DFT results

YC [P63/mmc]
functional: r2SCAN meta-GGA
N(E) within ~0.2 eV of EF: 1.007 states/eV per atom
mean Fermi speed: 3.024 10⁵ m/s
E − E(Cmcm): 248.1 meV atom⁻¹

IrPtAg2Al4 [P4mm], +3% uniaxial deformation along [100], cell otherwise fixed
functional: HSE06 hybrid DFT
N(E) within ~0.2 eV of EF: 0.245 states/eV per atom
energy relative to the unstrained structure: 8.504 meV atom⁻¹
σ (uniaxial, tension positive): 5.402 GPa

α-ThSi2-type LaSi2 [I41/amd]
functional: r2SCAN meta-GGA
N(E) within ~0.2 eV of EF: 0.438 states/eV per atom

C15 PuNi2
functional: AM05
remark: doubtful: the run may have ended in a false, metastable or unconverged electronic or spin state
N(E) within ~0.2 eV of EF: 3.132 states/eV per atom
largest on-site spin moment: 0.000 μB

Ti3MoN4 [R-3m]
functional: DFT (PBEsol)
N(E) within ~0.2 eV of EF: 0.468 states/eV per atom

TiZrCoSi2 [C2/m]
functional: MS-PBEl
N(E) within ~0.2 eV of EF: 0.701 states/eV per atom

Nb6IrCo [I4/mmm]
functional: DFT (PBEsol)
N(E) within ~0.2 eV of EF: 1.001 states/eV per atom

Ag3CuSe2 [R32], under biaxial strain of -0.5% in the (11-20) plane
functional: DFT-LDA
N(E) within ~0.2 eV of EF: 0.048 states/eV per atom
energy relative to the unstrained structure: 0.328 meV atom⁻¹
average in-plane normal stress (+ tensile, − compressive): -0.548 GPa

VAu5As [P4/mmm], same cell size and shape as VPd5As
functional: HSE06 hybrid DFT
N(E) within ~0.2 eV of EF: 0.356 states/eV per atom
degree of spin polarisation around EF: 10.79 %
largest on-site spin moment: 2.526 μB

Y2Pt4InGa [P-3m1]
functional: r2SCAN meta-GGA
N(E) within ~0.2 eV of EF: 0.501 states/eV per atom

Co2Ni2CuAl5 [P2/m]
functional: r2SCAN meta-GGA
N(E) within ~0.2 eV of EF: 0.448 states/eV per atom

CrIr7 [Fm-3m], under biaxial strain of -1.5% in the (111) plane
functional: DFT (PBEsol)
N(E) within ~0.2 eV of EF: 0.873 states/eV per atom
degree of spin polarisation around EF: 9.70 %
largest on-site spin moment: 1.581 μB
magnetocrystalline anisotropy energy per unit volume (positive values favor an easy axis): 0.129 MJ/m³
element-resolved orbital moment for the most magnetic element: 0.057 μB
energy relative to the unstrained structure: 16.59 meV atom⁻¹